Computed values

Si (silicon), (001) facet, 4.1-Å-thick slab passivated with hydrogen by GGA-PBE → electron affinity 3.37 eV
layered lithium niobite, (11-20) facet, 7.2 Å slab by GGA-PBEsol → electron affinity 2.72 eV
LaSH (P4/nmm), (100) facet, 4.1 Å slab by HSE06@PBE → electron affinity 2.20 eV
InGaAl2N4 (P3m1), (11-20) surface, 8.1 Å film by AM05 → electron affinity 3.98 eV
CdHgTe2 (P3m1), (11-20) surface, 4.6 Å film by HSEsol → electron affinity 3.35 eV
ordered In0.75Ga0.25Sb (Cm), (010) facet, 4.6 Å slab by vdW-DF-cx → electron affinity 3.67 eV
CdZn3O4 (Cm), (010) surface, 6.6 Å film by PBE0@PBE → electron affinity 4.34 eV
4H-tin(IV) sulfide, free-standing 2D crystal, 3 ML by r2SCAN+D3(BJ) → electron affinity 5.33 eV [lab value: SnS2 (P-3m1): electron affinity = 4.2 eV]
brookite titania, (010) facet, 13.8 Å slab by GGA-PBEsol → electron affinity 5.49 eV [lab value: TiO2 (rutile, P42/mnm): electron affinity = 4 eV (single crystal, derived from Au barrier height, assuming effective mass 9 m0, Au Schottky barrier)]
β-silicon nitride, (0001) facet, 7.3 Å slab by LDA → electron affinity 4.18 eV [lab value: Si3N4 (amorphous): electron affinity = 2.1 eV]
AlN, (110) film, about 11 Å thick by GGA-PBEsol → electron affinity 3.06 eV
LiBiO3 (lithium bismuthate) (R-3c), (11-20) facet, 10.8 Å slab by GGA-PBEsol → electron affinity 7.19 eV
CdCaBr4 (P2/m), free-standing 2D crystal, layer number N = 1 by PBE+D3(BJ) → electron affinity 3.99 eV
B1 lead(II) selenide, (110) facet, 13.2 Å slab by rSCAN → electron affinity 3.73 eV [lab value: PbSe (Fm-3m): electron affinity = 4.2 eV]
SnSi2 (Imm2), (010) facet, 18.4-Å-thick slab passivated with hydrogen by LDA → electron affinity 4.11 eV
MgC2 (magnesium acetylide) (I4/mmm), (001) facet, 14.1 Å slab by SCAN → electron affinity 4.46 eV